Simulation summary

SiH3Br adsorbed on Mo(110) by RPBE//rev-vdW-DF2 (remark: the same calculation in rev-vdW-DF2 missed its lab check on binding energies; some starts fell apart, so it may be short-lived) => harmonic free energy of adsorption at 10 Pa (200 °C) -0.65 eV, harmonic free energy of adsorption at 10 Pa (300 °C) -0.40 eV, harmonic free energy of adsorption at 10 Pa (400 °C) -0.15 eV
CH₃NH₂ adsorbate on Ru(10-15) by optB88-vdW//rev-vdW-DF2 (remark: the same calculation in rev-vdW-DF2 missed its lab check on binding energies) => harmonic free energy of adsorption at 10 Pa (200 °C) -0.34 eV, harmonic free energy of adsorption at 10 Pa (300 °C) -0.10 eV, harmonic free energy of adsorption at 10 Pa (400 °C) 0.13 eV
O₂ adsorbed on Si-terminated t-MoSi₂(112) by r²SCAN+rVV10//rev-vdW-DF2 (remark: the same calculation in rev-vdW-DF2 missed its lab check on binding energies; the surface itself rearranges; some starts fell apart, so it may be short-lived) => harmonic free energy of adsorption at 10 Pa (200 °C) -1.11 eV, harmonic free energy of adsorption at 10 Pa (300 °C) -0.86 eV, harmonic free energy of adsorption at 10 Pa (400 °C) -0.62 eV
CH3Cl adsorbed on Al-terminated θ-CuAl2(001) by rev-vdW-DF2 (remark: this method missed its lab check on binding energies) => harmonic free energy of adsorption at 10 Pa (200 °C) 0.70 eV, harmonic free energy of adsorption at 10 Pa (300 °C) 0.90 eV, harmonic free energy of adsorption at 10 Pa (400 °C) 1.09 eV
RhCl3 adsorbed on Rh(111) by r²SCAN+rVV10//rev-vdW-DF2 (remark: the same calculation in rev-vdW-DF2 missed its lab check on binding energies; some starts fell apart, so it may be short-lived; the slab's lower magnetic state isn't used) => harmonic free energy of adsorption at 10 Pa (200 °C) -3.94 eV, harmonic free energy of adsorption at 10 Pa (300 °C) -3.66 eV, harmonic free energy of adsorption at 10 Pa (400 °C) -3.39 eV
IrCl₃ adsorbate on Ir(111) by r²SCAN+rVV10//rev-vdW-DF2 (remark: the same calculation in rev-vdW-DF2 missed its lab check on binding energies) => harmonic free energy of adsorption at 10 Pa (200 °C) -3.51 eV, harmonic free energy of adsorption at 10 Pa (300 °C) -3.21 eV, harmonic free energy of adsorption at 10 Pa (400 °C) -2.92 eV
Ru(acac)2(CO)2 adsorbed on Ru/Si-terminated CsCl-type RuSi(110), acac: acetylacetonate by optB88-vdW//rev-vdW-DF2 (remark: the same calculation in rev-vdW-DF2 missed its lab check on binding energies) => harmonic free energy of adsorption at 10 Pa (200 °C) 0.58 eV, harmonic free energy of adsorption at 10 Pa (300 °C) 0.92 eV, harmonic free energy of adsorption at 10 Pa (400 °C) 1.26 eV
SiBr₃CH₃/TiSi₂(021) adsorption system (C49 phase, Si outermost layer, axes ordered a < c < b) by r²SCAN+rVV10//rev-vdW-DF2 (remark: the same calculation in rev-vdW-DF2 missed its lab check on binding energies) => harmonic free energy of adsorption at 10 Pa (200 °C) 0.84 eV, harmonic free energy of adsorption at 10 Pa (300 °C) 1.10 eV, harmonic free energy of adsorption at 10 Pa (400 °C) 1.35 eV